Calculated properties

monoclinic zirconia (space group P2_1/c, #14), Zr-site Ca (Ca_{Zr}), charge -2, atom: Zr with 7 O at 1.96 to 2.32 Å, 3.9 Å from the defect
functional: r2SCAN
QTAIM atomic charge of Zr in the ground state: 2.63 e
Bader charge difference Δq of Zr (defective minus pristine crystal): -0.03 e

Si(100)-2×1 surface saturated with H–Si–Si–OH dimers, all oriented the same way within a row, Zr atom (bonded to 4 Cl, and to 2 O of the surface) of intact adsorbed ZrCl4, coverage 0.85 per nm²
functional: r2SCAN on r2SCAN+rVV10 geometries
remark: less sure, as electrons probably drifted into a level that the hole pulls down
Bader charge on Zr in the core-hole state, including the charge of the hole: 2.32 e
gain in QTAIM electron population of the adsorbate due to the core hole (exaggerates the charge transfer): 0.33

monoclinic hafnium oxide, pair made of an O self-interstitial and Hf-site Zr (O_{i}–Zr_{Hf}), charge +2, atom: Zr with 7 O at 2.05 to 2.41 Å, part of the defect
functional: r2SCAN
QTAIM atomic charge of Zr in the ground state: 2.66 e

ordered Hf0.5Zr0.5O2 (space group Pc, #7), Hf-site Ag (Ag_{Hf}), polar orthorhombic phase, Hf and Zr in alternate (001) planes, charge -3
functional: r2SCAN
mean Bader charge per atom for 2 Zr atoms lying 3.5 Å from the defect center: 2.67 e
Bader effective charge of an individual O atom at a distance of 3.6 Å from the defect center: -1.33 e
Bader effective charge of an individual Hf atom at a distance of 3.6 Å from the defect center: 2.64 e
mean Bader charge per atom for 2 Zr atoms lying 3.6 Å from the defect center: 2.63 e
Bader effective charge of an individual Hf atom at a distance of 3.7 Å from the defect center: 2.61 e

TiN(111)/o-Hf0.5Zr0.5O2/TiN(111) capacitor with 5.6 excess O atoms/nm², Zr atom (bonded to 6 O at 2.10 to 2.41 Å and 1 C at 2.17 Å; bonded to the added C; 2.7 Å into the orthorhombic Hf0.5Zr0.5O2 from the electrode's outer plane that the polarization points away from) at C on O's site (1.4 Å outside the electrode's outer plane that the polarization points away from) in a stack
functional: r2SCAN
remark: one small model of the interface; the oxide has a head-to-head domain wall
topological (Bader) charge of Zr in the ground state: 2.49 e
electron gain on the core-hole atom in bands within about 1 eV of the Fermi level: 0.78

clean α-Al2O3(0001), Zr atom (in C6H18N3Zr; bonded to 3 N, and to 3 O of the surface) of reacted ZrCp(NMe2)3 (split into C6H18N3Zr (on Al and O) and C5H5 (on Al)), coverage 0.73 per nm²
functional: r2SCAN on r2SCAN+rVV10 geometries
remark: other products may be lower; less sure, as electrons probably drifted into a level that the hole pulls down
Bader charge on Zr in the core-hole state, including the charge of the hole: 2.41 e
gain in QTAIM electron population of the adsorbate due to the core hole (exaggerates the charge transfer): 0.34

β-Si3N4(0001) surface with 6.0 NH2 and 6.0 NH groups per nm², Zr atom (in Cl3Zr; bonded to 3 Cl, and to 4 N of the surface) of the adsorbed product of the step N-H* + ZrCl4 → N-ZrCl3* + HCl, coverage 0.67 per nm²
functional: r2SCAN on r2SCAN+rVV10 geometries
remark: the product may have lower forms; less sure, as electrons probably drifted into a level that the hole pulls down
Bader charge on Zr in the core-hole state, including the charge of the hole: 2.34 e
gain in QTAIM electron population of the adsorbate due to the core hole (exaggerates the charge transfer): 0.63

pristine W(110), Zr atom (in C8H23N4Zr; bonded to H and 4 N, and to 2 W of the surface) of reacted Zr(NMe2)4 (split into C8H23N4Zr (on W) and H (on W)), coverage 0.88 per nm²
functional: r2SCAN on r2SCAN+rVV10 geometries
remark: other products may be lower
Q_Bader of Zr (ground state): 2.08 e
Bader charge on Zr in the core-hole state, including the charge of the hole: 1.74 e
gain in QTAIM electron population of the adsorbate due to the core hole (exaggerates the charge transfer): 1.10

Zr on W's site in amorphous W2N, mean over sites
functional: r2SCAN
remark: a learned potential made the glass
Bader partial charge of zirconium: 1.39 e
Bader volume of Zr: 12.8 Å3
magnetic moment on Zr: 0.0 μB
shortest interatomic distance from Zr: 2.41 Å

monoclinic ZrO2(010) slab contacted on both sides by TiN(001), with a surplus of 5.5 O atoms nm⁻², Zr atom (bonded to 8 O at 2.07 to 2.50 Å; 4.0 Å from the defect's centre; 3.1 Å into the monoclinic ZrO2(010) from the electrode's outer plane) at C on O's site (0.8 Å outside the electrode's outer plane) in a stack
functional: r2SCAN
remark: one small model of the interface; includes a wider rearrangement of the stack; atoms move off their sites
topological (Bader) charge of Zr in the ground state: 2.69 e
electron gain on the core-hole atom in bands within about 1 eV of the Fermi level: 0.57

bare AlN(10-10), Zr atom (bonded to 4 Cl, and to 2 N of the surface) of intact adsorbed ZrCl4, coverage 1.08 per nm²
functional: r2SCAN on r2SCAN+rVV10 geometries
remark: less sure, as electrons probably drifted into a level that the hole pulls down
Bader charge on Zr in the core-hole state, including the charge of the hole: 2.20 e
gain in QTAIM electron population of the adsorbate due to the core hole (exaggerates the charge transfer): 0.71

ruthenium (space group P6_3/mmc, #194), Zr_Ru at the (10-11) CTB
functional: r2SCAN
q_Bader(Zr), tighter site in the fault plane: 1.52 e
first-neighbour distance of Zr at the tighter site in the fault plane: 2.593 Å
Bader charge of Zr far from the fault: 1.58 e
Zr nearest-neighbour distance far from the fault plane: 2.709 Å
defect relaxation volume away from the fault, in the bulk-like region: 6.9 Å3

gallium antimonide (space group F-43m, #216), Zr_Ga at the (111) CTB, a rotation twin, charge +1
functional: r2SCAN
Bader charge on Zr at the site closest to the fault plane: 1.54 e
nearest-neighbour distance of Zr at the site closest to the fault plane: 2.797 Å
Bader charge of Zr far from the fault: 1.55 e
Zr nearest-neighbour distance far from the fault plane: 2.808 Å

Zr adatom on free-standing graphene with a tetravacancy (one C and its three nearest neighbours removed), where it lands
functional: r2SCAN+rVV10
Bader partial charge of zirconium: 2.10 e
local magnetic moment on the Zr atom from Hirshfeld partitioning: 0.00 μB
total magnetisation: 0 μB
minimum Zr–C separation: 2.27 Å

indium antimonide (space group F-43m, #216), substitutional Zr on the In site at the (111) intrinsic stacking fault, charge +1
functional: r2SCAN (VASP)
Bader charge on Zr at the site closest to the fault plane: 1.5 e
closest zirconium–antimony contact at the position nearest the plane of the fault: 2.833 Å
off-center displacement of Zr at the site closest to the fault plane: 0.03 Å
Bader charge of Zr far from the fault: 1.5 e
smallest zirconium–antimony separation well away from the fault: 2.833 Å
Zr off-site displacement (far from the fault plane): 0.02 Å

α-cristobalite SiO2(101) with 4.9 single silanols per nm², Zr atom (in Cl3H2HfO3Zr; bonded to 3 O, and to 2 O of the surface) of the adsorbed product of the step Zr-O-H* + HfCl4 → Zr-O-HfCl3* + HCl (earlier: ZrCl4 binds at O-H and loses Cl as HCl, then H2O replaces the grafted group's Cl with OH, releasing HCl (three times)), coverage 0.61 per nm²
functional: r2SCAN on r2SCAN+rVV10 geometries
remark: the product may have lower forms
Q_Bader of Zr (ground state): 2.65 e
Bader charge on Zr in the core-hole state, including the charge of the hole: 2.72 e
gain in QTAIM electron population of the adsorbate due to the core hole (exaggerates the charge transfer): 0.35

Zr_i in amorphous Ta4N5, relaxed from the largest voids, mean over sites
functional: r2SCAN
remark: a learned potential made the glass
Bader charge of Zr at the transition state of the easiest hop: 1.95 e
volume enclosed by the zero-flux surfaces around Zr at the lowest-barrier hop's saddle point: 12.9 Å3
local magnetic moment of Zr at the transition state of the lowest-barrier jump: 0.0 μB
Zr nearest-neighbor distance in the transition state of the easiest hop: 2.14 Å

gaseous dichlorobis(cyclopentadienyl)zirconium (ZrCp2Cl2), Zr atom (bonded to 2 Cl and 10 C), isolated molecule
functional: r2SCAN on r2SCAN+rVV10 geometries
Q_Bader of Zr (ground state): 2.17 e
Bader charge on Zr in the core-hole state, including the charge of the hole: 1.99 e

Zr (single atom) / free-standing 1L h-BN with one V_B, where it lands
functional: r2SCAN+rVV10
Bader partial charge of zirconium: 1.69 e
local magnetic moment on the Zr atom from Hirshfeld partitioning: 0.92 μB
total magnetisation: 1 μB
minimum Zr–N separation: 1.99 Å

one zirconium atom on an unsupported 1H-phase NbS2 monolayer with one sulfur vacancy on the upper side, where it lands from above
functional: rev-vdW-DF2
Bader partial charge of zirconium: 1.18 e
local magnetic moment on the Zr atom from Hirshfeld partitioning: 0.00 μB
total magnetisation: 0 μB
minimum Zr–S separation: 2.42 Å
minimum Zr–Nb separation: 2.85 Å

Mo(110), with half a layer of O in threefold hollows (2×1), Zr atom (in C9H17N2Zr; bonded to 2 N and 5 C, and to 2 O of the surface) of reacted ZrCp(NMe2)3 (split into C9H17N2Zr (on Mo and O) and C2H6N (on Mo)), coverage 0.89 per nm²
functional: r2SCAN on r2SCAN+rVV10 geometries
remark: other products may be lower
Q_Bader of Zr (ground state): 2.34 e
Bader charge on Zr in the core-hole state, including the charge of the hole: 2.08 e
gain in QTAIM electron population of the adsorbate due to the core hole (exaggerates the charge transfer): 0.93

lone zirconium atom on a free-standing one-layer 1H-MoS2 membrane with a small pore of two neighbouring missing S columns, where it lands
functional: r2SCAN+rVV10
Bader partial charge of zirconium: 1.35 e
local magnetic moment on the Zr atom from Hirshfeld partitioning: 0.00 μB
total magnetisation: 0 μB
minimum Zr–S separation: 2.63 Å
minimum Zr–Mo separation: 2.65 Å

gallium nitride (space group P6_3mc, #186), substitutional Zr on the Ga site at the (10-10) IDB*, charge +1
functional: r2SCAN
Bader charge on Zr at the site closest to the fault plane: 2.32 e
nearest-neighbour distance of Zr at the site closest to the fault plane: 2.046 Å
Bader charge of Zr far from the fault: 2.31 e
Zr nearest-neighbour distance far from the fault plane: 2.051 Å